Computed values

Q: What does DD-PBE0 on HSE06 geometries give for a complex of a S atom occupying an O lattice site and a Zn vacancy (SO–VZn) in ZnO (charge -1, spin 1/2, about Cs symmetry, nucleus: Zn with 3 O at 1.95 to 1.96 Å and 1 S at 2.30 Å, 2.3 Å from the atom with the most spin, mean of 2 alike) (remark: this charge is never the stable one)?
A: The eQV_zz/h (⁶⁷Zn) is 13.2 MHz and the Voronoi atomic spin population ρ is 0.023 electrons.